Calculated properties

Ca₂ZnNSb (P2₁/m) | DFT-r2SCAN | volume 22 Å³/atom
cadmium zinc telluride (CdZn₃Te₄) (R3m) | DFT-r2SCAN | volume 30 Å³/atom